DFT results

With PBEsol ΔSCF on r2SCAN+rVV10 geometries, we obtain for a surface W atom (bonded to H and 10 W; level with the adsorbate-free surface's top heavy atom) beside reacted B2H6 (split into BH3 (on W), BH2 (on W) and H (on W)) on adsorbate-free W(110) (coverage 0.88 per nm²) (remark: its lab check passed, but had no case like this; other products may be lower) a W 4f7/2 core-level binding energy (CLBE, Fermi-level reference, aligned to one measured peak) of 31.19 eV and a W 4f7/2 chemical shift referenced to the substrate's own W 4f7/2 line of -0.20 eV.

Calculations on a C atom (bonded to 3 H and C; one of 4 alike) of intact adsorbed SiH3(NiPr2) on bare α-Al2O3(0001) (coverage 0.73 per nm²) with r2SCAN+rVV10 (remark: at best metastable, as a reacted form is lower) yield a C-H bond distance of 1.09 angstrom, a d_C-C of 1.52 angstrom and a vertical offset Δz from the highest non-H atom of the pre-adsorption surface of 2.7 angstrom.